DFT results

We ran PET-MAD-S 1.6 (machine-learned potential) on YHfCoNi (Pmc2₁, orthorhombic) and found that its average volume per atom is 17.6 Å^3/atom.